* Mn12O7F17 (P1): r²SCAN+U first-neighbor distance r(Mn–O) 1.87 angstrom, first-neighbor distance r(Mn–F) 1.95 angstrom
* tetragonal intermetallic Y3Pt12Sn (P4/mmm, #123): r2SCAN shortest Pt–Pt bond length 2.83 angstrom, first-neighbor distance r(Pt–Sn) 2.83 angstrom, first-neighbor distance r(Y–Pt) 2.88 angstrom
* triclinic copper nickel selenide CuNiSe2 (P-1, #2): r2SCAN first-neighbor distance r(Cu–Se) 2.35 angstrom, first-neighbor distance r(Ni–Se) 2.36 angstrom
* monoclinic barium iron selenide BaFe2Se3 (Pm, #6): r²SCAN+rVV10 first-neighbor distance r(Fe–Se) 2.39 angstrom, first-neighbor distance r(Ba–Se) 3.39 angstrom
* hexagonal intermetallic Mn2Al5 (P63/mmc, #194): r2SCAN first-neighbor distance r(Mn–Al) 2.43 angstrom
* C28H32CdO9 (C2): r²SCAN+rVV10 first-neighbor distance r(H–O) 0.98 angstrom, first-neighbor distance r(H–C) 1.08 angstrom, first-neighbor distance r(C–O) 1.26 angstrom, shortest C–C bond length 1.37 angstrom, first-neighbor distance r(Cd–O) 2.25 angstrom
* orthorhombic lithium gallium phosphide Li3GaP2 (Ibam, #72): r2SCAN first-neighbor distance r(Ga–P) 2.41 angstrom, first-neighbor distance r(Li–P) 2.51 angstrom
* cubic francium lithium bismuth iodide Fr2LiBiI6 (Fm-3m, #225): r²SCAN+rVV10 first-neighbor distance r(Li–I) 2.94 angstrom, first-neighbor distance r(Bi–I) 3.05 angstrom, first-neighbor distance r(Fr–I) 4.24 angstrom
* orthorhombic rubidium silver manganese bromide Rb2AgMnBr5 (Cmc21, #36): r²SCAN+U+rVV10 first-neighbor distance r(Mn–Br) 2.60 angstrom, first-neighbor distance r(Ag–Br) 2.63 angstrom, first-neighbor distance r(Rb–Br) 3.30 angstrom
* cubic Cl6Fr2NaSb (Fm-3m, #225): r²SCAN+rVV10 first-neighbor distance r(Sb–Cl) 2.64 angstrom, first-neighbor distance r(Na–Cl) 2.72 angstrom, first-neighbor distance r(Fr–Cl) 3.80 angstrom
* rhombohedral barium beryllium plutonium oxide Ba2Be2PuO6 (R-3m, #166): r2SCAN first-neighbor distance r(Be–O) 1.54 angstrom, first-neighbor distance r(Pu–O) 2.23 angstrom, first-neighbor distance r(Ba–O) 2.88 angstrom
* tetragonal strontium zinc fluoride SrZnF4 (I4/mcm, #140): r2SCAN first-neighbor distance r(Zn–F) 1.95 angstrom, first-neighbor distance r(Sr–F) 2.48 angstrom
* Zr2VMn3 (P63/mmc): r2SCAN first-neighbor distance r(V–Mn) 2.55 angstrom, first-neighbor distance r(Zr–Mn) 2.93 angstrom
* cubic intermetallic RhPt7 (Fm-3m, #225): r2SCAN shortest Pt–Pt bond length 2.78 angstrom, first-neighbor distance r(Rh–Pt) 2.78 angstrom
* tetragonal sodium calcium plutonium fluoride Na2CaPuF8 (I-4m2, #119): r²SCAN+U first-neighbor distance r(Pu–F) 2.26 angstrom, first-neighbor distance r(Ca–F) 2.35 angstrom, first-neighbor distance r(Na–F) 2.40 angstrom
* tetragonal lanthanum palladium gold germanide LaPdAuGe2 (I-4m2, #119): r2SCAN shortest Ge–Ge bond length 2.49 angstrom, first-neighbor distance r(Au–Ge) 2.58 angstrom, first-neighbor distance r(Pd–Ge) 2.58 angstrom, first-neighbor distance r(La–Ge) 3.36 angstrom
* orthorhombic intermetallic Zr3TaRu4 (Pmmm, #47): r2SCAN first-neighbor distance r(Ta–Ru) 2.73 angstrom, first-neighbor distance r(Zr–Ru) 2.78 angstrom
* beta-potassium silanide (Pnma, #62): r2SCAN first-neighbor distance r(Si–H) 1.53 angstrom, first-neighbor distance r(K–H) 2.76 angstrom
* Rb2LiAlP2 (Ibam): r²SCAN+rVV10 first-neighbor distance r(Al–P) 2.42 angstrom, first-neighbor distance r(Li–P) 2.66 angstrom, first-neighbor distance r(Rb–P) 3.39 angstrom
* orthorhombic intermetallic Mg2Hf3Zn2 (Cmmm, #65): r2SCAN first-neighbor distance r(Mg–Zn) 2.82 angstrom, first-neighbor distance r(Hf–Zn) 2.92 angstrom, shortest Hf–Hf bond length 3.10 angstrom
* cubic AsSe3Zr3 (I4132, #214): r2SCAN first-neighbor distance r(Zr–As) 2.64 angstrom, first-neighbor distance r(Zr–Se) 2.75 angstrom
* rhombohedral potassium cerium yttrium telluride K4CeY3Te8 (R-3m, #166): r²SCAN+rVV10 first-neighbor distance r(Y–Te) 3.10 angstrom, first-neighbor distance r(Ce–Te) 3.18 angstrom, first-neighbor distance r(K–Te) 3.44 angstrom
* rhombohedral intermetallic Cu6Zn (R-3, #148): r2SCAN shortest Cu–Cu bond length 2.53 angstrom, first-neighbor distance r(Cu–Zn) 2.55 angstrom
* tetragonal BaS2SeZr (P4/mmm, #123): r²SCAN+rVV10 first-neighbor distance r(Zr–S) 2.50 angstrom, first-neighbor distance r(Zr–Se) 2.64 angstrom, first-neighbor distance r(Ba–Se) 3.54 angstrom